- Hf-Ta-Mo compound HfTa₅Mo₄ (P4/mmm): GGA-PBEsol bulk modulus 211 GPa
- Pt-Al compound Pt₁₁Al₅ (P2/m), substitutional palladium impurity at the platinum site (site 1 of 7), on 1 of 22 sublattice sites: MACE-MPA-0 (machine-learned potential) substitution energy 0.1 eV